{"compound": "NiSi2 on a N-terminated diamond(100) substrate", "method": "r²SCAN", "interface energy [J/m²]": 2.88}
{"compound": "Ag(001) on top of LiYF4(101) (scheelite type)", "method": "r2SCAN+rVV10", "equilibrium interface separation deq [Å]": 2.18}
{"compound": "amorphous SiO2/largely crystalline HfO2 with an oxide layer of 50% Al and 50% Ca, at 3.6×10¹⁴ cations/cm²", "method": "r2SCAN with HSE06's opening", "remark": "a learned potential made the glass; this method failed its lab check", "calculated slab band gap [eV]": 4.996}
{"compound": "Zn substituting for Ge or Si at the Si0.5Ge0.5/Si(001) heterointerface", "system": "0.84×10¹⁴ cm⁻²", "method": "r²SCAN", "remark": "the alloy is an ordered stand-in", "E_seg (from bulk Si) [eV]": -0.45, "E(solute at interface) − E(solute in bulk Si0.5Ge0.5) [eV]": 0.10}
{"compound": "P4/nmm SrTiN2(001)/Fd-3m La2Sn2O7(100)", "method": "r2SCAN+rVV10 with HSE06 band edges", "valence band offset of the film with respect to the substrate [eV]": 1.71, "conduction band offset of the film with respect to the substrate [eV]": -0.82}
{"compound": "ZrCr2 on a Si(111) substrate", "method": "r2SCAN with HSE06 band edges", "remark": "this method failed its lab check", "Schottky barrier to the conduction band [eV]": 0.34, "Schottky barrier to the valence band [eV]": 0.78}
{"compound": "Cl solute in Au", "method": "r²SCAN", "rate of change of γSF with solute content [mJ/m² per at.%]": -3.389, "pure-metal stacking-fault energy [mJ/m²]": 32.428, "volume misfit of the solute atom [Å3]": 5.056}
{"compound": "Pnma PtSi(100) on C2/c PrNbO4(010)", "method": "r2SCAN+rVV10 with HSE06 band edges", "remark": "this method failed a lab check: a barrier's change between two metals on one substrate; 4f levels left out", "Schottky barrier to the conduction band [eV]": 0.78, "Schottky barrier to the valence band [eV]": 4.46}
{"compound": "TiN(100)/single-layer MoSSe (S side down) contact", "method": "r2SCAN+rVV10", "work of separation without relaxation [J/m²]": 0.789, "interfacial separation d_int [Å]": 2.891, "work function Φ of the contact [eV]": 2.868, "vacuum level with the sheet relative to that without it [eV]": 0.975}
{"compound": "Td-MoTe2/single-layer GaTe contact", "method": "r2SCAN+rVV10 with HSE06 band edges", "remark": "this method failed a lab check: a barrier's change between two contacts, against spectra", "Schottky barrier to the conduction band [eV]": 1.249, "Schottky barrier to the valence band [eV]": 0.874}
{"compound": "R-3m Bi(01-12)/Fm-3m YN(100) interface", "method": "r2SCAN+rVV10", "shortest interatomic distance across the interface [Å]": 2.98, "interface dipole (ID) [eV]": 0.98}
{"compound": "ZrZn on an AlN(000-1) substrate", "method": "r2SCAN with HSE06 band edges", "remark": "this method failed its lab check", "Schottky barrier to the conduction band [eV]": 1.73, "Schottky barrier to the valence band [eV]": 3.88}
{"compound": "P63/mmc MoSe2(0001)/I4/mcm RbN3(112) interface", "method": "r2SCAN+rVV10", "interface separation energy [J/m²]": 0.26, "shortest interatomic distance across the interface [Å]": 3.26, "interface dipole (ID) [eV]": 0.33}
{"compound": "ZrMo2 on an AlGaN2(000-1) substrate", "method": "r2SCAN with HSE06 band edges", "remark": "this method failed its lab check", "Schottky barrier to the conduction band [eV]": 0.91, "Schottky barrier to the valence band [eV]": 3.28}
{"compound": "ZrNi on an AlGaAs2(001) substrate", "method": "r²SCAN", "interface energy [J/m²]": -0.27}
{"compound": "Ni3Si on a Si(100) substrate, with La segregated at the interface", "method": "r2SCAN with HSE06 band edges", "remark": "this method failed its lab check", "Schottky barrier to the conduction band [eV]": 0.45, "Schottky barrier to the valence band [eV]": 0.66}
{"compound": "VIr3 on GaAs(001)", "method": "r2SCAN with HSE06 band edges", "remark": "this method failed its lab check", "Schottky barrier to the conduction band [eV]": 0.67, "Schottky barrier to the valence band [eV]": 0.56}
{"compound": "Fm-3m TaC(100)/I4/mmm Ba2SnO4(001) interface", "method": "r2SCAN+rVV10", "remark": "this method failed a lab check: work of separation", "interface separation energy [J/m²]": 0.80}
{"compound": "P4/nmm TmOI(001)/P4/nmm BaHfN2(001)", "method": "r2SCAN+rVV10 with HSE06 band edges", "remark": "4f levels left out", "valence band offset of the film with respect to the substrate [eV]": -3.20, "conduction band offset of the film with respect to the substrate [eV]": -1.33}
{"compound": "film of largely disordered Au3Pb on a-ZrO2, interfacial oxygen 7 nm⁻²", "method": "r2SCAN with HSE06 band edges", "remark": "a learned potential made the glass; doubtful", "Schottky barrier to the valence band [eV]": 2.229}
{"compound": "Pm-3n W(111) contact on Fd-3m Ge(111)", "observed": "W on Ge: Schottky barrier for electrons 0.48 eV (300 K)", "method": "r2SCAN+rVV10 with HSE06 band edges", "remark": "this method failed a lab check: a barrier's change between two metals on one substrate", "Schottky barrier to the conduction band [eV]": 0.63, "Schottky barrier to the valence band [eV]": 0.04}
{"compound": "Al3Mg on amorphous HfO2", "method": "r²SCAN", "remark": "a learned potential made the glass; this method failed a lab check: effective work function on HfO₂", "metal gate effective work function [eV]": 3.390}
{"compound": "HfTe2/single-layer MoSSe (Se side down) contact", "method": "r2SCAN+rVV10", "work of separation without relaxation [J/m²]": 0.267, "interfacial separation d_int [Å]": 3.605, "work function Φ of the contact [eV]": 4.884, "vacuum level with the sheet relative to that without it [eV]": 0.707}
{"compound": "P substituting for Ge or Si at the Si0.5Ge0.5/Si(111) heterointerface", "system": "1.95×10¹⁴ cm⁻²", "method": "r²SCAN", "remark": "the alloy is an ordered stand-in", "E_seg (from bulk Si) [eV]": 0.00, "E(solute at interface) − E(solute in bulk Si0.5Ge0.5) [eV]": -0.12, "ΔE for impurity transfer (bulk Si → bulk Si0.5Ge0.5) [eV]": 0.12}